Simulation summary

Task: estimate the transition-state theory on optB88-vdW//r2SCAN+rVV10 (no better than guessing on published processes) result for the initial uptake of HfI4 after the inhibitor acetylacetone (enol) (100 Pa; a layer with a one-molecule gap in each cell wherever it stays) on clean W(110) compared with amorphous SiO₂ with an OH density of 4.1 nm⁻² (precursor partial pressure 10 Pa) (remark: r2SCAN+rVV10 missed its lab check on sticking probabilities; first steps on ideal surfaces, not a film's selectivity; one patch of a glass that a learned potential made; the reference surface relaxed to a lower form; the slab has a lower form; this approach missed its lab check on selectivity; uptake on W(110) may be too high).
Answer: log10 of the W(110)/SiO₂ uptake rate ratio at 150 °C 0.0, log10 of the W(110)/SiO₂ uptake rate ratio at 250 °C 0.0 and log10 of the W(110)/SiO₂ uptake rate ratio at 350 °C 0.0